Crystal, Space group, System, Theory, Remark, Result
GaAl3SbAs3, #160, -, DFT-HSE06, -, theoretical band gap 1.10 eV
NiAs-type AuSn, -, uniaxial strain ε = +1% along [1-100], HISS, -, "density of states within about 0.2 eV of the Fermi level 0.301 states/eV per atom; mean Fermi velocity 11.97 10⁵ m/s; energy relative to the unstrained cell -0.109 meV/atom; uniaxial stress, positive in tension 0.151 GPa"
Ti2W2C3, I4/mmm, -, DFT-PBEsol, -, lowest optical phonon at the zone centre (negative if imaginary) 131.9 cm⁻¹; resistivity from phonons at 300 K (in the basal plane) 29.51 μΩ cm; resistivity from phonons at 300 K (along c) 47.89 μΩ cm; electron-phonon coupling constant λ 0.647; electrons' mean free path at 300 K 3.285 nm
BaZrPb2O6, #99, -, SevenNet-l3i5 (machine-learned potential), doubtful: it relaxed to a cell whose proportions differ from the given one's by over 8%; without LO-TO splitting, top optical phonon 668 cm-1